Computed values

According to DFT-r2SCAN, La2NiAl in R3m has a G-modulus of 22.2 GPa, a Young's modulus of 53.5 GPa, a Poisson's ratio of 0.21, a calculated density of 6.16 g/cm^3, a bulk modulus under hydrostatic loading of 23.5 GPa and a universal anisotropy index (5G_V/GR + KV/KR − 6) of 2.1.

According to r2SCAN+rVV10, CdSiSb2 in I-42d has a G-modulus of 25.8 GPa, a Young's modulus of 66.7 GPa, a Poisson's ratio of 0.29, a calculated density of 5.33 g/cm^3, a bulk modulus under hydrostatic loading of 53.5 GPa and a universal anisotropy index (5G_V/GR + KV/KR − 6) of 0.67.

At the r2SCAN+rVV10 level, C8H12N2NiO4S in Pmc2_1, No. 26 shows a G-modulus of 14.0 GPa, a Young's modulus of 37.8 GPa, a Poisson's ratio of 0.35, a calculated density of 1.99 g/cm^3, a bulk modulus under hydrostatic loading of 38.4 GPa and a universal anisotropy index (5G_V/GR + KV/KR − 6) of 5.3.

At the r2SCAN+rVV10 level, LaSb3S6 in P2_1/m, No. 11 shows a G-modulus of 17.9 GPa, a Young's modulus of 45.5 GPa, a Poisson's ratio of 0.27, a calculated density of 4.52 g/cm^3, a bulk modulus under hydrostatic loading of 30.3 GPa and a universal anisotropy index (5G_V/GR + KV/KR − 6) of 1.5.

At the DFT-r2SCAN level, CdP4O11 in P-1, No. 2 shows a G-modulus of 22.3 GPa, a Young's modulus of 53.3 GPa, a Poisson's ratio of 0.19, a calculated density of 3.16 g/cm^3, a bulk modulus under hydrostatic loading of 28.2 GPa and a universal anisotropy index (5G_V/GR + KV/KR − 6) of 0.56.

According to DFT-r2SCAN, PtIrRh6 in P4/mmm, No. 123 has a G-modulus of 163 GPa, a Young's modulus of 413 GPa, a Poisson's ratio of 0.27, a calculated density of 14.9 g/cm^3, a bulk modulus under hydrostatic loading of 293 GPa and a universal anisotropy index (5G_V/GR + KV/KR − 6) of 0.24.

According to r2SCAN+rVV10, Sn2Ba3Sb2 in C2/m, No. 12 has a G-modulus of 18.7 GPa, a Young's modulus of 47.6 GPa, a Poisson's ratio of 0.27, a calculated density of 5.61 g/cm^3, a bulk modulus under hydrostatic loading of 33.8 GPa and a universal anisotropy index (5G_V/GR + KV/KR − 6) of 2.2.

At the DFT-r2SCAN level, MnTaTi3 in C2/m, No. 12 shows a G-modulus of 55.4 GPa, a Young's modulus of 148 GPa, a Poisson's ratio of 0.34, a calculated density of 8.01 g/cm^3, a bulk modulus under hydrostatic loading of 153 GPa and a universal anisotropy index (5G_V/GR + KV/KR − 6) of 0.40.

According to r2SCAN+rVV10, AlLaBa2S5 in Cmc2_1, No. 36 has a G-modulus of 22.2 GPa, a Young's modulus of 57.1 GPa, a Poisson's ratio of 0.29, a calculated density of 4.07 g/cm^3, a bulk modulus under hydrostatic loading of 43.3 GPa and a universal anisotropy index (5G_V/GR + KV/KR − 6) of 0.93.

According to r2SCAN+rVV10, YCsTe4 in P4/nbm, No. 125 has a G-modulus of 18.3 GPa, a Young's modulus of 45.8 GPa, a Poisson's ratio of 0.25, a calculated density of 5.50 g/cm^3, a bulk modulus under hydrostatic loading of 29.6 GPa and a universal anisotropy index (5G_V/GR + KV/KR − 6) of 1.4.

At the DFT-r2SCAN level, Zn2Rh3Si in Cmmm, No. 65 shows a G-modulus of 94.0 GPa, a Young's modulus of 246 GPa, a Poisson's ratio of 0.31, a calculated density of 9.98 g/cm^3, a bulk modulus under hydrostatic loading of 215 GPa and a universal anisotropy index (5G_V/GR + KV/KR − 6) of 0.05.

According to DFT-r2SCAN, MnPd5 in P-62m has a G-modulus of 51.5 GPa, a Young's modulus of 140 GPa, a Poisson's ratio of 0.36, a calculated density of 10.9 g/cm^3, a bulk modulus under hydrostatic loading of 168 GPa and a universal anisotropy index (5G_V/GR + KV/KR − 6) of 0.16.